DFT results

| compound | symmetry | functional | enthalpy of formation [eV atom⁻¹] |
|---|---|---|---|
| V2TaNbO8 | C2/m | optB88-vdW | -2.96 |
| ZrTiPt2Si4 | Pm | PET-MAD-S 1.6 (machine-learned potential) | -0.66 |